Compound & System & Functional & Remark & log10 of the prefactor of the reaction from the adsorbed state in s⁻¹ at 250 °C & log10 of the forward rate constant from the adsorbed state (s⁻¹) at 250 °C \\
\hline
bare W(110) surface & reaction Zr(NMe2)4 → Zr(NMe2)3* + NMe2* (Zr(NMe2)4 = tetrakis(dimethylamido)zirconium) at a full inhibitor layer of butanethiol (bound by BuSH → C4H9S* + ½ H2; 6.1 per nm²), at a gas pressure of 10 Pa, in a 1.48 nm² simulation cell & transition-state theory on r2SCAN+rVV10 & not checked against measurements; a surface atom is drawn up, over an unknown barrier; from a constrained structure, not a true saddle; with estimated vibrations & 8.4 & -72.6 \\
a-HfO$_{2}$ with a surface OH coverage of 6.7 per nm² & reaction O-[C3H9Si]* + LaCp3 → O-La(C5H5)2* + [C3H9Si]C5H5 (LaCp3 = tris(cyclopentadienyl)lanthanum) at a full inhibitor layer of (dimethylamino)trimethylsilane (bound by SiMe3(NMe2) + H* → SiC3H9* + C2H7N; 2.5 per nm²), at a gas pressure of 10 Pa, in a 1.19 nm² simulation cell & transition-state theory on r2SCAN+rVV10 & not checked against measurements; one patch of a glass that a learned potential made; with estimated vibrations & 11.5 & -18.9 \\
bare Cu(111) surface & reaction Ru(tmm)(CO)3 → Ru(tmm)(CO)2* + CO* (Ru(tmm)(CO)3 = tricarbonyl(trimethylenemethane)ruthenium) at a full inhibitor layer of butylamine (bound by BuNH2 → C4H10N* + ½ H2; 6.1 per nm²), at a gas pressure of 10 Pa, in a 1.48 nm² simulation cell & transition-state theory on r2SCAN+rVV10 & not checked against measurements; a surface atom is drawn up, over an unknown barrier; from a constrained structure, not a true saddle; with estimated vibrations & 12.6 & -33.8 \\
clean TiN(100) & reaction [C11H19O2]* + Ru(tmm)(CO)3 → [C11H19O2]Ru(tmm)(CO)2* + CO (Ru(tmm)(CO)3 = tricarbonyl(trimethylenemethane)ruthenium) at a full inhibitor layer of 2,2,6,6-tetramethyl-3,5-heptanedione (enol) (bound by Hthd → C11H19O2* + ½ H2; 1.7 per nm²), at a gas pressure of 10 Pa, in a 1.78 nm² simulation cell & transition-state theory on r2SCAN+rVV10 & not checked against measurements; from a constrained structure, not a true saddle; with estimated vibrations & 11.3 & -29.7 \\
bare Ru(0001) surface & reaction [C8H17S]* + Ru(EtCp)2 → EtCp* + [C8H17S]Ru(EtCp) (Ru(EtCp)2 = bis(ethylcyclopentadienyl)ruthenium) at a full inhibitor layer of 1-octanethiol (bound by OctSH → C8H17S* + ½ H2; 5.7 per nm²), less one molecule per cell,, at a gas pressure of 10 Pa, in a 1.57 nm² simulation cell & transition-state theory on r2SCAN+rVV10 & not checked against measurements; a higher saddle may lie on the way; an inhibitor lifts off the surface, over an unknown barrier; from a constrained structure, not a true saddle; includes a rearrangement of the surface; the reference layer relaxed to a lower form; the top may be a constrained point on the way into the layer; with estimated vibrations & 12.8 & -16.3 \\